First-principles data

Q: What does scalar-relativistic MP2 give for the Li–Ne pair (neutral atoms, isolated) (most stable electronic state found, E = 0 for the dissociated atoms) (remark: not checked against measurements)?
A: The V(r = 0.6 Å) is 72.44 eV, the V(r = 0.7 Å) is 44.36 eV, the V(r = 0.8 Å) is 26.65 eV, the V(r = 0.9 Å) is 15.94 eV, the V(r = 1 Å) is 9.546 eV and the V(r = 1.1 Å) is 5.739 eV.

Q: What does rev-vdW-DF2 give for HCl* + O* → OH* + Cl* on NiAl (110), mixed Al–Ni terminated surface?
A: The Cl-H bond length in the transition state (breaking bond) is 1.41 angstrom, the r(H···O) of the newly forming bond in the transition structure is 1.49 angstrom, the magnitude of the imaginary frequency at the transition state in the rigid-slab approximation is 91 1/cm, the q_ads(TS), net Bader charge is -1.55 e and the zero-point energy correction to the forward activation energy is 0.00 eV.

Task: estimate the r²SCAN+rVV10 with HSE06 band edges result for a P-on-S substitution in 2H-tungsten disulfide in No. 194 (using elemental reference phases for the atomic chemical potentials) (remark: not checked against measurements).
Answer: formation energy (EF = Eg/2) 1.23 eV and thermodynamically stable charge state at EF = E_VBM + Eg/2 -1 e

Task: estimate the r²SCAN+rVV10 result for an Nb(100) substrate with a pseudomorphic Au coating (remark: this method missed its lab check on wetting).
Answer: energy change per atom on transferring metal from its unstrained bulk to monolayer 1 (negative when it wets) -1.00 eV, ΔE per atom for adding monolayer 2 from unstrained bulk metal -0.22 eV, ΔE per atom for adding monolayer 3 from unstrained bulk metal 0.12 eV, areal energy cost of depositing the first monolayer from the bulk metal (negative if favorable) -1.48 J/m², Eb(1 ML) = (E_slab + N E_atom − EML/slab)/N 4.82 eV and subsurface burial energy of the first monolayer, per atom (negative if burial is favored) 1.39 eV

Task: estimate the r²SCAN+rVV10 result for polar orthorhombic (Pca21) ZrO2 with Y on 6.25% of the cation sites and Nb on 6.25% of the cation sites (stress-free, one quasi-random Zr28Y2Nb2O64 cell) (remark: not checked against measurements).
Answer: bulk modulus (Voigt–Reuss–Hill average) 203 GPa and Hill shear modulus, GH 105 GPa

Task: estimate the transition-state theory on ωB97M-V//r²SCAN+rVV10 with a CCSD(T) cluster correction result for the reaction Si-H* + ZrCl4 → Si-ZrCl3* + HCl (ligand exchange on a hydrogen-ended surface) on silicon (100)-(2×1) surface, dimer dangling bonds each saturated by one H (cell cross-section 1.18 nm² parallel to the surface) (remark: not checked against measurements; the products lie above the transition state).
Answer: log rate (base 10, s⁻¹ per free site) with the gas at 1 Torr as the initial state, at 100 °C -14.4, log rate (base 10, s⁻¹ per free site) with the gas at 1 Torr as the initial state, at 200 °C -10.9, log rate (base 10, s⁻¹ per free site) with the gas at 1 Torr as the initial state, at 300 °C -8.6, log rate (base 10, s⁻¹ per free site) with the gas at 1 Torr as the initial state, at 400 °C -7.0, base-10 logarithm of the rate constant (s⁻¹) at 100 °C, with the adsorbed state as the initial state -10.1 and base-10 logarithm of the rate constant (s⁻¹) at 200 °C, with the adsorbed state as the initial state -5.1

Q: What does scalar-relativistic r²SCAN give for the Mg–Kr pair (neutral atoms, isolated) (lowest state found, V(r)/(Z_1Z_2e²/4πε_0r)) (remark: not checked against measurements)?
A: The screening function χ at an internuclear separation of 1.8 Å is 0.00168, the screening function χ at an internuclear separation of 2 Å is 0.00101, the screening function χ at an internuclear separation of 2.2 Å is 0.000639, the screening function χ at an internuclear separation of 2.4 Å is 0.000423, the screening function χ at an internuclear separation of 2.6 Å is 0.000289 and the screening function χ at an internuclear separation of 2.8 Å is 0.000199.

Q: What does a mean-field microkinetic model on r²SCAN+rVV10//rev-vdW-DF2 (worse than guessing on published processes) give for thermal ALD cycle [RhCl(PF3)2]2/purge/B2H6/purge for Rh growth on Rh(111) (doses: 10 Pa for 2 s then 100 Pa for 10 s, with 5 s purges) (remark: this model missed its lab check; saturation is unsure, as dense layers rebuild the surface; the slab's lower magnetic state isn't used; unlimited, CVD-like growth from an endless supply of gas, with solid Rh2P favoured)?
A: The net per-cycle Rh growth at 300 °C is 76 atoms/nm² and the net per-cycle Rh growth at 400 °C is 73 atoms/nm².